Computed values

According to PBEsol, (Ca, Ti)-codoped w-Al0.75Sc0.25N with Ca on 8.33% and Ti on 8.33% of cation sites (stress-free, single Al28Sc12Ti4Ca4N48 special quasirandom structure, lowest-barrier path found without constraints for polarization reversal in 48 formula units) (remark: not checked against measurements) has a switching barrier of 53.5 meV per formula unit.
At the LDA level, erbium-doped Hf0.5Zr0.5O2 in the polar Pca2_1 phase, Er on 6.25% of cation sites with compensating V_O on 1.56% of O sites (film orientation (001), biaxial strain 0%, one Hf15Zr15Er2O63 SQS, switching path: uniform, via tetragonal) (remark: not checked against measurements) shows a switching barrier of 40.7 meV per formula unit, an energy of the reversed state relative to the start, with the dopants left in place of 13.1 meV per formula unit and a spontaneous polarization (half the charge switched along c) of 51.4 μC/cm².
According to r2SCAN+rVV10, (Mg, Si)-codoped w-GaN with Mg on 16.7% and Si on 16.7% of cation sites (film orientation (0001), +2% biaxial strain, single quasi-random Ga32Mg8Si8N48 supercell, lowest unconstrained path located for switching 48 formula units) (remark: not checked against measurements) has a switching barrier of 94.7 meV per formula unit.
At the HSE06 on r2SCAN+rVV10 geometries level, carbon-doped polar orthorhombic ZrO2 (space group Pca2_1), C on 1.56% of anion sites, compensating V_O on 1.56% of O sites (lowest unconstrained ferroelectric switching pathway identified for 32 f.u., Zr32CO62 supercell, zero external stress) (remark: not checked against measurements; its saddle is one of uniform reversal) shows a switching barrier of 16.9 meV per formula unit.
According to r2SCAN, polar orthorhombic (Pca21) Hf0.5Zr0.5O2 with Ca on 6.25% of the cation sites and compensating vacancies on 3.12% of the O sites ((111) film at 0% biaxial strain, one quasi-random Hf15Zr15Ca2O62 cell, uniform polarization reversal with the polar and spacer layers swapping roles) (remark: not checked against measurements) has a switching barrier of 54.8 meV per formula unit, an energy of the reversed state relative to the start, with the dopants left in place of 42.5 meV per formula unit and a spontaneous polarization (half the charge switched along c) of 43.0 μC/cm².
According to r2SCAN, wurtzite AlN:Si with 6.25% cation-site substitution and 2.08% of cation sites vacant for charge compensation (Al44Si3N48 SQS (one configuration), (0001) film strained biaxially by +1%, homogeneous +P to -P or reverse switching through the layered hexagonal structure) (remark: not checked against measurements) has a switching barrier of 344.0 meV per formula unit, an energy of the reversed state relative to the start, with the dopants left in place of -0.3 meV per formula unit and a spontaneous polarization (half the charge switched along c) of 131.8 μC/cm².
At the PBEsol level, polar Pca2₁ orthorhombic ZrO2 ((101) film under +2% biaxial strain, lowest of the unconstrained polarization-reversal paths found, 32 f.u. reversed) (remark: not checked against measurements; its saddle is one of uniform reversal) shows a switching barrier of 25.5 meV per formula unit.
At the LDA level, polar orthorhombic (Pca21) Hf0.5Zr0.5O2 with Sc on 3.12% of the cation sites and F on 1.56% of the anion sites (stress-free, one quasi-random Zr16Hf15ScO63F cell, lowest unconstrained path found for polarization reversal in 32 formula units) (remark: not checked against measurements) shows a switching barrier of 54.4 meV per formula unit.
At the PBEsol level, polar orthorhombic (Pca21) HfO2 with Y on 6.25% of the cation sites and compensating vacancies on 1.56% of the O sites ((001) film at -3% biaxial strain, one quasi-random Hf30Y2O63 cell, lowest unconstrained path found for polarization reversal in 32 formula units) (remark: not checked against measurements; the path passes a structure below both polar states) shows a switching barrier of 24.7 meV per formula unit.
At the HSE06 on r2SCAN+rVV10 geometries level, HfO2:(Al,V) in the polar Pca2₁ phase, on 3.12% and 3.12% of cation sites respectively (zero stress, single Hf30AlVO64 SQS cell, homogeneous polarization switching with polar and spacer layers interchanged) (remark: not checked against measurements; may be too low, as this method's own top may lie elsewhere) shows a switching barrier of 14.8 meV per formula unit.
According to r2SCAN, wurtzite AlN with Ca on 16.7% of the cation sites and Ti on 16.7% of the cation sites ((0001) film at +1% biaxial strain, one quasi-random Al32Ca8Ti8N48 cell, uniform polarization reversal through the layered hexagonal structure) (remark: not checked against measurements) has a switching barrier of 281.2 meV per formula unit, an energy of the reversed state relative to the start, with the dopants left in place of -4.2 meV per formula unit and a spontaneous polarization (half the charge switched along c) of 113.9 μC/cm².
According to r2SCAN+rVV10, tin-doped HfO2 in the polar Pca2_1 phase, Sn on 6.25% of cation sites (film orientation (111), -2% biaxial strain, single quasi-random Hf30Sn2O64 supercell, lowest unconstrained path located for switching 32 formula units) (remark: not checked against measurements) has a switching barrier of 28.1 meV per formula unit.